DFT results

| compound | symmetry | case | method | remark | theoretical band gap [eV] |
|---|---|---|---|---|---|
| LaRh₄Ge₂ | P4₂/mnm, tetragonal | - | r2SCAN | - | 0.00 |
| Ni2AuZn | - | (100) film, about 8 Å thick (on the ordered crystal's own axes), with Pt for the outermost Au | PBEsol | - | 0.00 |
| TiFe₂Rh | - | film, in (110) orientation,, thickness of about 8 Å, with substitution of the outermost Fe by Co | r2SCAN | doubtful | 0.00 |
| Sc₃Pt₂Ga₃(10-10) surface | P-62m, hexagonal | slab thickness = 6.1 Å | HSE12 | - | 0.00 |
| Ag₂ZnAsSe₃S | P1, triclinic | - | PBEsol | - | 0.00 |
| SrCaY₄O₈ | F-43m, cubic | - | HSE06 | - | 5.56 |
| MnFe₄PtNi₄(110) surface | P4mm, tetragonal | slab thickness = 5.4 Å | HSE06 | - | 0.00 |
| Ti₃Ni₃GeSi₂(10-10) surface | P-62m, hexagonal | slab thickness = 21.0 Å | vdW-DF2 | - | 0.00 |
| Ir₃Co₄Pt(110) surface | P4mm, tetragonal | slab thickness = 5.6 Å | HSE06 | - | 0.00 |
| Rh₅Pd(101) surface | P4/mmm, tetragonal | slab thickness = 10.4 Å | HSE12s | - | 0.00 |
| Be₃ZnTeS₃ | R3m, rhombohedral | - | B1WC | - | 2.39 |
| In₂Ga₃P₄As | Cm, monoclinic | - | PBEsol | - | 0.76 |